{"compound": "V2BaF6", "space_group": "P-31m", "system": "(11-20) surface, t_film = 11.0 Å", "method": "HISS", "remark": "not the ground state", "E_vac − E_CBM [eV]": 1.6}
{"compound": "BiYO2I2", "space_group": "P4mm", "system": "isolated sheet, 2L", "method": "HSE06+D3", "remark": "doubtful", "E_vac − E_CBM [eV]": 4.5}
{"compound": "PbSrSe2", "space_group": "P4/mmm", "system": "(1 1 0) surface, t_film = 15.4 Å", "method": "HISS+SOC", "E_vac − E_CBM [eV]": 3.9}
{"compound": "ScSe2", "system": "neutral vacancy on the Se sublattice (3-fold site) in a sheet, 36-atom simulation cell", "method": "r2SCAN+D3(BJ)", "E_vac − E_CBM [eV]": 4.4}
{"compound": "BiLuO3", "space_group": "Pnma", "system": "(1 0 0) surface, t_film = 12.2 Å", "method": "PBEsol", "E_vac − E_CBM [eV]": 3.2}
{"compound": "Bi2Sn2Ca", "space_group": "R-3m", "system": "(0001) surface, t_film = 8.9 Å", "method": "r2SCAN", "E_vac − E_CBM [eV]": 3.6}
{"compound": "AlCdAsSe", "space_group": "R3m", "system": "(11-20) surface, t_film = 4.1 Å", "method": "TASK", "E_vac − E_CBM [eV]": 2.6}
{"compound": "CdO (cadmium oxide)", "space_group": "P6_3/m", "system": "(0001) surface, t_film = 5.6 Å", "method": "PBEsol", "E_vac − E_CBM [eV]": 4.6}
{"compound": "Nb3TeI7", "space_group": "P3m1", "system": "isolated sheet, 3L", "method": "rVV10", "remark": "doubtful", "E_vac − E_CBM [eV]": 4.3}
{"compound": "CuSnBiTe3", "space_group": "P21/m", "system": "(010) surface, 8.5 Å film", "method": "HSE06", "E_vac − E_CBM [eV]": 3.8}
{"compound": "MgBaS2", "system": "slab model of the (001) surface, thickness t ≈ 9 Å (ordered-cell indices)", "method": "WC", "E_vac − E_CBM [eV]": 2.1}
{"compound": "RbK2H2F", "space_group": "I4/mmm", "system": "(110) surface, 5.6 Å film", "method": "PBEsol", "E_vac − E_CBM [eV]": 0.7}
{"compound": "Pt3MnO8", "system": "neutral vacancy on the O sublattice (next to 1 Mn and 2 Pt) in a sheet, 36-atom simulation cell", "method": "PBEsol", "remark": "not the ground state", "E_vac − E_CBM [eV]": 6.1}
{"compound": "weissbergite (thallium antimony sulfide)", "system": "(1 0 0) surface, t_film = 8.6 Å", "method": "r2SCAN+SOC", "E_vac − E_CBM [eV]": 3.7}
{"compound": "CrI3 (chromium triiodide)", "system": "Mn on the Cr site in a sheet, 1/8 substitution", "method": "HSE06", "E_vac − E_CBM [eV]": 6.0}
{"compound": "ordered MgBr0.5I1.5", "space_group": "Pm", "system": "isolated sheet, 1 layer thick", "method": "r2SCAN+rVV10", "E_vac − E_CBM [eV]": 2.4}
{"compound": "SnPb4SeTe4", "space_group": "R-3m", "system": "(11-20) surface, t_film = 9.0 Å", "method": "optB88-vdW", "E_vac − E_CBM [eV]": 3.9}
{"compound": "NbK3O2S2", "space_group": "Fmm2", "system": "(1 1 0) surface, t_film = 10.3 Å", "method": "PBEsol", "E_vac − E_CBM [eV]": 2.8}
{"compound": "Tl2Se3 (thallium(III) selenide)", "space_group": "C2/c", "system": "(0 1 0) surface, t_film = 6.3 Å", "method": "WC", "E_vac − E_CBM [eV]": 3.8}
{"compound": "Ga3In2As2Sb3", "space_group": "Imm2", "system": "(1 0 0) surface, t_film = 6.5 Å", "method": "HISS", "E_vac − E_CBM [eV]": 4.5}
{"compound": "Rb3HCl2", "system": "(11-20) film, about 9 Å thick ({110} on the underlying cubic axes), with Cs for the outermost Rb", "method": "r2SCAN", "E_vac − E_CBM [eV]": 0.5}
{"compound": "GeP", "space_group": "R3m", "system": "sheet, 4 layers", "method": "BEEF-vdW", "remark": "doubtful", "E_vac − E_CBM [eV]": 4.8}
{"compound": "Zn3Mg2Se2Te3", "space_group": "R3m", "system": "(11-20) surface, t_film = 8.5 Å", "method": "EV93", "E_vac − E_CBM [eV]": 3.0}
{"compound": "CdCa2Sb2", "space_group": "Pnma", "system": "(0 1 0) surface, t_film = 4.6 Å", "method": "HSE06", "E_vac − E_CBM [eV]": 3.1}
{"compound": "RbO4I", "space_group": "I41/a", "system": "(001) surface, 9.7 Å film", "method": "MVS", "E_vac − E_CBM [eV]": 4.2}
{"compound": "Sn6S2SeTe3", "space_group": "C2/m", "system": "(0 1 0) surface, t_film = 12.9 Å", "method": "LAK", "E_vac − E_CBM [eV]": 3.6}
{"compound": "Ga2SeS", "space_group": "R3m", "system": "sheet, 1 layer", "method": "LDA", "remark": "doubtful", "E_vac − E_CBM [eV]": 4.2}
{"compound": "Mg2SrAs2", "space_group": "P-3m1", "system": "(10-11) surface, t_film = 10.1 Å", "method": "PBEsol", "E_vac − E_CBM [eV]": 2.5}
{"compound": "ScKSe2", "space_group": "R-3m", "system": "(11-20) surface, t_film = 3.9 Å", "method": "LDA", "E_vac − E_CBM [eV]": 3.1}
{"compound": "Sb2SeTe2", "space_group": "C2/m", "system": "sheet, 2 layers", "method": "LAK", "E_vac − E_CBM [eV]": 4.1}
{"compound": "RhSbS", "space_group": "P2_13", "system": "(0 0 1) surface, t_film = 6.0 Å", "method": "mTASK", "E_vac − E_CBM [eV]": 4.0}
{"compound": "ZnHgSeTe", "space_group": "Pmn2_1", "system": "(0 1 0) surface, t_film = 8.7 Å", "method": "LDA", "E_vac − E_CBM [eV]": 4.1}